First-principles data

## gaseous Fe(CO)4(N2)⁺, doublet, cation of: tetracarbonyl(dinitrogen)iron
ωB97X-D3(BJ) results
distance from the iron centre to a ligand carbon atom: 1.899 Å
distance from the iron centre to a ligand nitrogen atom: 2.155 Å
narrowest C–Fe–C angle: 90 °
θ<sub>max</sub>(C–Fe–C): 171 °
carbon–iron–nitrogen angle: 94 °

## elementary step H<sub>2</sub>O<sub>2</sub>* ⟶ OOH* + H* on an Ir(111) surface precovered with hexafluoroacetylacetonate at 1.9 nm⁻², 1.61 nm² cell, hfac: hexafluoroacetylacetonate
optB88-vdW//rev-vdW-DF2 results
remark: the same calculation in rev-vdW-DF2 missed its lab check on clean surfaces' barriers; the barrier may be far too high, as the path may not begin at the reactant's lowest pose; any barrier to entering the layer is left out; only an estimate, as no saddle converged; a reactant or product has no intact minimum; further bonds break past the saddle
E<sub>TS</sub> − E(gas-phase reactant): -0.22 eV